compound  space group  system  theory  remark  result
PtNiSi2 (1 0 0) surface  Pmn2_1, orthorhombic  7.0 Å film  DFT-r2SCAN  -  density of states N(E) averaged over approximately E_F ± 0.2 eV 0.401 states/eV per atom
Co3Ni2Si10  C2/m  (001) surface, 8.1 Å film  DFT-r2SCAN  -  density of states N(E) averaged over approximately E_F ± 0.2 eV 0.525 states/eV per atom
ScAu3 (0001) surface  P6_3/mmc, hexagonal  7.2 Å film  DFT-PBEsol  doubtful  density of states N(E) averaged over approximately E_F ± 0.2 eV 0.653 states/eV per atom
FeCoB  Fmmm, orthorhombic  -  r2SCAN+rVV10  -  density of states N(E) averaged over approximately E_F ± 0.2 eV 0.538 states/eV per atom; near-E_F spin polarization -53.22 %; highest spin moment of any atom 2.342 μB
MoPAs (0 1 0) surface  Cmc2_1, orthorhombic  11.6 Å film  RPBE  -  density of states N(E) averaged over approximately E_F ± 0.2 eV 0.336 states/eV per atom
PdNiBiSb (11-20) surface  P3m1, trigonal  6.2 Å film  DFT-PBE  -  density of states N(E) averaged over approximately E_F ± 0.2 eV 0.754 states/eV per atom
TiIrSi2  Pmn2_1, orthorhombic  -  DFT-r2SCAN  -  density of states N(E) averaged over approximately E_F ± 0.2 eV 0.477 states/eV per atom
PdNiGe2 (1 0 0) surface  Pmn2_1, orthorhombic  5.3 Å film  DFT-PBE  -  density of states N(E) averaged over approximately E_F ± 0.2 eV 0.441 states/eV per atom
Ti2Co4AgAl (1 0 0) surface  Cmmm, orthorhombic  6.0 Å film  DFT-PBEsol  -  density of states N(E) averaged over approximately E_F ± 0.2 eV 0.653 states/eV per atom
Co  -  (0001) thin film, about 14 Å thick, with Pd for the outermost Co  revPBE  -  density of states N(E) averaged over approximately E_F ± 0.2 eV 1.023 states/eV per atom; near-E_F spin polarization -65.24 %; highest spin moment of any atom 1.849 μB
WGeSi (1 1 0) surface  I4mm, tetragonal  11.5 Å film  DFT-PBEsol  -  density of states N(E) averaged over approximately E_F ± 0.2 eV 0.587 states/eV per atom
LuVS6  Pm  -  PBE+D3(BJ)  -  density of states N(E) averaged over approximately E_F ± 0.2 eV 0.287 states/eV per atom
tetrataenite (FeNi)  -  (1 1 0)-oriented surface, 7.0 Å film  AM05  -  density of states N(E) averaged over approximately E_F ± 0.2 eV 1.059 states/eV per atom; near-E_F spin polarization -66.05 %; highest spin moment of any atom 2.911 μB
CuO  P42/mmc  -  DFT (LDA)  -  density of states N(E) averaged over approximately E_F ± 0.2 eV 0.566 states/eV per atom; mean Fermi velocity ⟨v_F⟩ 2.925 10⁵ m/s
MnCoNi  P3m1  (11-20) surface, 3.6 Å film  DFT-PBEsol  -  density of states N(E) averaged over approximately E_F ± 0.2 eV 1.268 states/eV per atom; near-E_F spin polarization -52.54 %; highest spin moment of any atom 3.828 μB
Zr3WRu2Si3 (0 1 0) surface  Amm2, orthorhombic  11.8 Å film  DFT-PBEsol  -  density of states N(E) averaged over approximately E_F ± 0.2 eV 0.631 states/eV per atom